DFT results

- amorphous Ga-Zn oxide (Ga:Zn = 1:5), O atom (neighbours Ga at 1.92 Å (which has 3 O), Zn at 1.92 Å (4 O), Zn at 2.11 Å (4 O), Zn at 2.16 Å (5 O); 2.72 Å from the defect) at an O vacancy holding one H (charge -1; as H on metal; the missing O was bonded to 1 Ga and 2 Zn; nearest metals Ga at 1.5 Å, Zn at 1.5 Å, Zn at 1.9 Å, Zn at 3.1 Å and Zn at 3.2 Å): HSE06 ΔSCF on r2SCAN geometries (remark: not checked against measurements; a learned potential made the glass; it may ionize in a larger cell; metals trap two of the electrons, and in HSE06 such forms are almost never as stable as charge +1; without the cell's charged background, about 0.2 eV higher per unit of positive charge) O 1s chemical shift in binding energy, referenced to the average of all O sites in the defect-free film -0.48 eV
- amorphous In3GaZn2O8 with an amorphous Al2O3 overlayer, O atom (bonded to 3 Al at 1.79 to 1.92 Å; 2.7 Å from the defect's centre; 5.4 Å into the amorphous Al2O3 from the other interface) at an O vacancy with added F (charge +1; 5.1 Å into the amorphous Al2O3 from the interface) in a stack: HSE06 ΔSCF (remark: atoms' shifts narrowly missed their lab check; one small model of the interface) ΔBE(O 1s) vs. the interior mean of defect-free amorphous Al2O3 0.87 eV
- hexagonal lanthanum sesquioxide, Hf_La-V_La, charge -2, on the O site with 4 La at 2.37 to 2.45 Å, atom: O with 1 Hf at 2.09 Å and 3 La at 2.48 to 2.72 Å, 2.1 Å from the defect: PBEsol ΔSCF on r2SCAN geometries (remark: such values missed their lab check) O 1s core-level shift relative to the same site in the perfect crystal 0.10 eV, O 1s core-level binding energy shift relative to the average over O sites in the perfect crystal -0.16 eV
- amorphous SiO2 film with TiN(001) top and bottom electrodes and 1.7 × 10¹⁴ cm⁻² of extra oxygen, added O atom (bonded to 5 Ti at 2.12 to 2.29 Å; in the electrode's outer plane) at O on N's site (in the electrode's outer plane) in a stack: r2SCAN ΔSCF (remark: atoms' shifts narrowly missed their lab check; one small model of the interface; the shift's zero is unsure by a few tenths of an eV) O 1s binding energy shift with respect to the average in defect-free amorphous SiO2 at 3–5.5 Å from the metal -2.02 eV
- amorphous In-Ga-Zn-O (In:Ga:Zn = 2:1:3), O atom (of a hydroxyl; neighbours In at 2.16 Å (which has 6 O), Zn at 2.21 Å (5 O), In at 2.27 Å (6 O); H at 0.993 Å; 0.99 Å from the defect) at interstitial H (charge -1; as a hydroxyl; nearest metals Zn at 2.4 Å, Ga at 2.4 Å, In at 2.6 Å, In at 2.8 Å and Zn at 3.0 Å): LAK ΔSCF on r2SCAN geometries (remark: a learned potential made the glass; metals trap two of the electrons, and in HSE06 such forms are almost never as stable as charge +1; without the cell's charged background, about 0.2 eV higher per unit of positive charge) O 1s chemical shift in binding energy, referenced to the average of all O sites in the defect-free film 1.13 eV
- a-Ga2O3, O atom (of a hydroxyl; neighbours Ga at 1.90 Å (which has 5 O), Ga at 2.10 Å (6 O); H at 0.973 Å; 0.97 Å from the defect) at interstitial H (charge +1; as a hydroxyl; nearest metals Ga at 2.3 Å, Ga at 2.6 Å, Ga at 2.7 Å, Ga at 2.7 Å and Ga at 2.9 Å): r2SCAN ΔSCF (remark: a learned potential made the glass; without the cell's charged background, about 0.2 eV higher per unit of positive charge) O 1s chemical shift in binding energy, referenced to the average of all O sites in the defect-free film 1.30 eV
- amorphous InGaZnO4 cooled from the melt at 3 K/ps, hydroxyl's O at an O vacancy holding two H (charge +2): HSE06 ΔSCF on r2SCAN geometries (remark: a learned potential made the glass; without the cell's charged background, about 0.2 eV higher per unit of positive charge; some sites include a lasting rearrangement of the glass) O 1s BE shift vs. the defect-free film's O mean (average of 8 sites) 1.42 eV, minimum ΔE_B(O 1s) over 8 sites, referenced to the mean for O in the defect-free film 0.63 eV, XPS binding-energy shift of O 1s from the oxygen average in the defect-free film (highest value among 8 sites) 1.97 eV
- monoclinic HfO2 (P21/c), Ba on Hf's site next to interstitial F, charge -3, on the O site with 3 Hf at 2.04 to 2.14 Å, atom: O with 3 Hf at 1.97 to 2.81 Å, 2 O at 2.36 to 2.54 Å, 1 F at 2.47 Å and 1 Ba at 2.51 Å, part of the defect: r2SCAN ΔSCF (remark: such values missed their lab check) O 1s core-level binding energy shift relative to the average over O sites in the perfect crystal -1.79 eV, initial-state contribution to the O 1s core-level shift relative to the average over O sites in the perfect crystal -1.70 eV, final-state relaxation contribution to the O 1s BE shift from the perfect-lattice O site average -0.09 eV
- bare Cu(100), O atom (in C5MoO5; bonded to C; one of 5 alike) of reacted Mo(CO)6 (split into C5MoO5 (on Cu) and CO (on Cu)), coverage 0.99 per nm²: RPBE ΔSCF on r2SCAN+rVV10 geometries (remark: not checked against measurements; other products may be lower) core-level shift (CLS) of O 1s, after addition of the surface's pre-adsorption work function, with respect to O bound to C in the free hexacarbonylmolybdenum(0) molecule -3.12 eV
- amorphous InGaZnO4 with an amorphous SiO2 overlayer, O atom (bonded to 1 Ga at 1.85 Å, 1 Zn at 1.92 Å and 1 In at 2.12 Å; 2.8 Å from the defect's centre; 4.1 Å into the amorphous InGaZnO4 from the interface) at an O vacancy (charge +2; 2.2 Å into the amorphous InGaZnO4 from the interface) in a stack: HSE06 ΔSCF (remark: atoms' shifts narrowly missed their lab check; one small model of the interface; includes a wider rearrangement of the stack; an unsure alignment; the defect has rebonded away from its first site) O 1s binding energy shift with respect to the same atom without the defect -0.25 eV
- SnO2(110) (rutile, clean surface), O atom (in C5HF6O2; bonded to C, and to Sn of the surface; one of 2 alike) of reacted hexafluoroacetylacetone (enol) (split into C5HF6O2 (on Sn) and H (on O)), coverage 0.78 per nm²: HSE06 ΔSCF on r2SCAN+rVV10 geometries (remark: not checked against measurements; other products may be lower) core-level O 1s binding-energy shift relative to O bonded to C in gaseous Hhfac -0.61 eV
- amorphous Ga-Zn oxide (Ga:Zn = 5:1), O atom (neighbours Ga at 1.90 Å (which has 4 O), Ga at 1.94 Å (4 O), Zn at 2.00 Å (4 O), Zn at 2.22 Å (4 O); 2.38 Å from the defect) at an O vacancy with one H 2.4 Å away (charge -1; as H on metal; the missing O was bonded to 3 Ga; the metals nearest to the vacant site are Ga at 1.5 Å, Ga at 1.7 Å, Ga at 2.1 Å, Ga at 3.1 Å and Zn at 3.4 Å): LAK ΔSCF on r2SCAN geometries (remark: not checked against measurements; a learned potential made the glass; metals trap two of the electrons; without the cell's charged background, about 0.2 eV higher per unit of positive charge) O 1s chemical shift in binding energy, referenced to the average of all O sites in the defect-free film -0.71 eV
- zirconium(IV) silicate (No. 141), V_O-V_Zr, charge 0, atom: O with 1 O at 1.49 Å and 1 Si at 1.70 Å, 1.9 Å from the defect: HSE06 ΔSCF on r2SCAN geometries (remark: such values missed their lab check) E_B(O 1s) − E_B(O 1s, perfect crystal) 2.15 eV
- HfO2/SiO2 on Si(110), O atom (bonded to 1 Si at 1.63 Å and 1 Hf at 1.91 Å with an angle of 163°; 5.1 Å from the defect's centre; at the SiO2/HfO2 interface nearest the channel's lower face) at interstitial H (charge -1; 0.6 Å into the amorphous SiO2 from the SiO2/HfO2 interface nearest the channel's lower face) in a stack: PBEsol ΔSCF on HSE06 geometries (remark: atoms' shifts narrowly missed their lab check; one small model of the interface) O 1s binding energy shift with respect to the same atom without the defect -0.15 eV, initial-state component of the O 1s CLS vs. the same atom in the defect-free cell -0.15 eV, final-state term of ΔE_B(O 1s) relative to the same atom in the defect-free model 0.00 eV
- amorphous In-Ga-Zn-O (In:Ga:Zn = 2:1:2), O atom (neighbours Ga at 2.04 Å (which has 5 O), In at 2.21 Å (6 O), In at 2.27 Å (6 O), In at 2.29 Å (6 O)), defect-free, quenched sample 7: HSE06 ΔSCF on r2SCAN geometries (remark: not checked against measurements; a learned potential made the glass) O 1s chemical shift in binding energy, referenced to the average of all O sites in the defect-free film -0.58 eV
- amorphous ternary oxide containing indium and gallium in a mole ratio of 1 to 5, O atom (of a hydroxyl; neighbours Ga at 1.98 Å (which has 6 O), In at 2.23 Å (7 O); H at 0.964 Å; 0.96 Å from the defect) at interstitial H (charge -1; as a hydroxyl; nearest metals Ga at 2.6 Å, In at 2.7 Å, Ga at 2.8 Å, Ga at 3.1 Å and Ga at 3.2 Å): r2SCAN ΔSCF (remark: a learned potential made the glass; metals trap two of the electrons, and in HSE06 such forms are almost never as stable as charge +1; includes a lasting rearrangement of the glass; without the cell's charged background, about 0.2 eV higher per unit of positive charge) O 1s chemical shift in binding energy, referenced to the average of all O sites in the defect-free film 0.67 eV